When a two-layer HfSSe on SnS2 heterostructure in the AbC AcB stacking, with S-Hf-Se sequence from the bottom in the top layer (registry given bottom first, anions in caps, strained to a shared lattice constant a) is calculated with rev-vdW-DF2 (remark: not checked against measurements), the computed band gap is 0.46 eV.
We ran DD-PBE0 on r2SCAN+rVV10 geometries on perovskite-structured KTaO3 ((111) film at 0% biaxial strain, space group Pm-3m) (remark: not checked against measurements) and found that its computed band gap is 3.76 eV.
When wurtzite GaN alloyed with Be and Ge at 12.5% and 12.5% of the cation sites, respectively (fully relaxed, one Ga36Be6Ge6N48 SQS, uniform switching through the layered hexagonal (P6_3/mmc) structure) is calculated with HSE06 on r2SCAN+rVV10 geometries, the computed band gap (at the transition state) is 2.20 eV.
We ran r2SCAN+rVV10 on a freestanding (101)-oriented ZrO2 thin film 8 cation layers thick, cut from the ferroelectric orthorhombic Pca2_1 phase (c as the polar axis, uptake of 1 H2O per surface in a 37 Å² cell) (remark: not checked against measurements; it may have no barrier to the lower form; sensitive to the arrangement of H; only metastable; the k-mesh can miss a band edge) and found that its computed band gap (counting any surface states) is 3.08 eV.
When rutile TiO2 with 1 Zn for Ti and 2 Ta for Ti in 16 formula units (lowest arrangement found, stress-free, space group Cm) is calculated with DD-PBE0 on r2SCAN+rVV10 geometries (remark: not checked against measurements; the rutile cell can't hold a distortion that may lower it), the computed band gap is 3.13 eV.
We ran HSE06 on r2SCAN+rVV10 geometries on a 6-layer stack of BN in Ab Ca Ab Ca Ab Bc stacking (anion positions in capital letters, lowest atomic plane first) (remark: not checked against measurements) and found that its computed band gap is 5.60 eV.
We ran HSE06 on r2SCAN+rVV10 geometries on wurtzite Al0.75Sc0.25N alloyed with Zn and Zr at 8.33% and 8.33% of the cation sites, respectively (zero stress, one Al28Sc12Zr4Zn4N48 special quasirandom structure (SQS)) (remark: this method missed its lab check) and found that its computed band gap (counting any defect levels) is 3.16 eV.
We ran DD-PBE0 on r2SCAN+rVV10 geometries on perovskite-type SrZrO3 co-doped on the Sr sublattice with 1 La and 1 Na per 8 formula units (lowest-energy ordering sampled, stress-free Pm structure) (remark: not checked against measurements) and found that its computed band gap is 5.86 eV.
We ran DFT (PBEsol) on cubic zinc-blende GaN with 16.7% of the cations substituted by Mg and 16.7% by Sn (zero stress, one Ga32Mg8Sn8N48 special quasirandom structure (SQS)) (remark: the same calculation in HSE06 missed its lab check) and found that its computed band gap (counting any defect levels) is 0.94 eV.
We ran HSE06 on r2SCAN+rVV10 geometries on polar orthorhombic (Pca21) ZrO2 with La on 6.25% of the cation sites and Nb on 6.25% of the cation sites ((001) film at +2% biaxial strain, one quasi-random Zr28La2Nb2O64 cell, uniform polarization reversal with the polar and spacer layers swapping roles) and found that its computed band gap (at the transition state) is 4.86 eV.
When wurtzite AlN with Nd on 4.17% of the cation sites (stress-free, one quasi-random Al46Nd2N48 cell) is calculated with HSE06 on r2SCAN+rVV10 geometries (remark: this method missed its lab check; 4f levels left out), the computed band gap (counting any defect levels) is 5.11 eV.
We ran DFT (r2SCAN) on Sr:Hf0.5Zr0.5O2 in the antipolar Pbca phase, 3.12 cation% Sr, with compensating V_O on 1.56% of O sites (in-plane cell vectors of the polar phase's (001) plane scaled by 0% biaxial strain, own orientation of lowest energy, one special quasi-random Zr16Hf15SrO63 cell) (remark: not checked against measurements) and found that its computed band gap (counting any defect levels) is 4.42 eV.
We ran HSE06 on r2SCAN+rVV10 geometries on wurtzite GaN alloyed with Li and Hf at 8.33% and 16.7% of the cation sites, respectively (fully relaxed, one Ga36Hf8Li4N48 SQS, uniform switching through the layered hexagonal (P6_3/mmc) structure) and found that its computed band gap (at the transition state) is 2.10 eV.
When Ti-doped t-HfO2 (P42/nmc, 12.5% Ti on cation sites) (in-plane cell vectors of the polar phase's (001) plane scaled by 0% biaxial strain, own orientation of lowest energy, one special quasi-random Hf28Ti4O64 cell) is calculated with DFT (PBEsol) (remark: not checked against measurements; the tetragonal cell is distorted, and is tetragonal only on average), the computed band gap (counting any defect levels) is 3.27 eV.
When polar o-HfO2 with 6.25% of the cations replaced by Sc and 1.56% of the O sites left vacant as compensation ((111) epitaxial film, -2% biaxial strain, alloy modeled by one Hf30Sc2O63 SQS) is calculated with HSE06 on r2SCAN+rVV10 geometries (remark: not checked against measurements), the computed band gap (counting any defect levels) is 5.01 eV.
We ran HSE06 on r2SCAN+rVV10 geometries on AlN, layered hexagonal, buckling suppressed by constraint, cation-site dopants Sr (4.17%) and Zr (4.17%) (zero stress, one Al44Sr2Zr2N48 special quasirandom structure (SQS)) (remark: this method missed its lab check) and found that its computed band gap (counting any defect levels) is 3.48 eV.
We ran r2SCAN+rVV10 on a bilayer of GaSe-type GaInS2 (S-In-Ga-S from the bottom) on PtSe2 in AbC BccB stacking (registry given bottom first, anions in caps, strained to a shared lattice constant a) (remark: not checked against measurements) and found that its computed band gap is 1.57 eV.
We ran HSE06 on r2SCAN+rVV10 geometries on rs-AlN with 4.17 cation% Ga and 4.17 cation% Lu (zero stress, one Al44Ga2Lu2N48 special quasirandom structure (SQS)) (remark: this method missed its lab check) and found that its computed band gap (counting any defect levels) is 5.24 eV.
We ran DD-PBE0 on r2SCAN+rVV10 geometries on perovskite SrTiO3 with 6 Ba for Sr and 6 Zr for Ti in 8 formula units (one quasi-random cell, stress-free, space group Cm) (remark: not checked against measurements) and found that its computed band gap is 4.60 eV.
We ran HSE06 on r2SCAN+rVV10 geometries on antipolar orthorhombic (Pbca) HfO2 with Mg on 6.25% of the cation sites and Mo on 6.25% of the cation sites (stress-free, one quasi-random Hf28Mg2Mo2O64 cell) (remark: not checked against measurements) and found that its computed band gap (counting any defect levels) is 3.16 eV.
We ran HSE06 on r2SCAN+rVV10 geometries on polar orthorhombic (Pca21) HfO2 with Sc on 9.38% of the cation sites and P on 9.38% of the cation sites (zero external stress, single Hf26Sc3P3O64 SQS cell, lowest-lying free (unconstrained) switching path found, 32-f.u. cell) (remark: the saddle is unconfirmed) and found that its computed band gap (at the transition state) is 5.05 eV.
When rock salt ZnO with Ca on 16.7% of the cation sites (stress-free, one quasi-random Zn40Ca8O48 cell) is calculated with DFT (r2SCAN) (remark: the same calculation in HSE06 missed its lab check), the computed band gap (counting any defect levels) is 2.04 eV.
When polar orthorhombic ZrO2 (S.G. 29, Pca21), 3.12% O site vacancies, uncompensated (Zr32O62 supercell of a (111) film at +2% biaxial strain, uniform switching path through Pbcm with oxygen crossing the cation planes) is calculated with HSE06 on r2SCAN+rVV10 geometries, the computed band gap (at the transition state) is 2.50 eV.
When wurtzite AlN alloyed with Mg and Hf at 8.33% and 8.33% of the cation sites, respectively ((0001) film, equibiaxial strain +1%, one SQS realization (Al40Mg4Hf4N48), lowest unconstrained path found for polarization switching in 48 f.u.) is calculated with HSE06 on r2SCAN+rVV10 geometries, the computed band gap (at the transition state) is 3.73 eV.